Computed values

CuRhZnSi in No. 216 | DFT (r2SCAN) | density of states within about 0.2 eV of the Fermi energy 0.379 states/eV per atom | Fermi velocity averaged over the Fermi surface 8.009 10⁵ m/s | Drude ħω_p (rms average over x, y and z) 7.141 eV | ρ × λ (directional average) 7.832 10⁻¹⁶ Ω m²
barium palladium bismuth oxide BaPdBiO6 in P312, trigonal, cell parameters taken from BaPdSbO6 | rMS-RPBEl | density of states within about 0.2 eV of the Fermi energy 0.996 states/eV per atom